{"formula": "In vacancy near the interface of Al2O3 on cation-terminated In0.5Ga0.5As(001)", "case": "site bound to 2 As and 3 O in In0.5Ga0.5As, 0.3 Å from interface 2, where its lower cation-terminated (001) face meets Al2O3", "xc": "TASK", "remark": "one site in one model; a metastable level in HSE06; the defect moves or rebonds away from this site; includes a wider rearrangement of the stack; not converged with the cell's size; the same calculation in HSE06 missed its lab check", "energy of the +1/0 transition level relative to the valence-band edge of In0.5Ga0.5As [eV]": 0.80}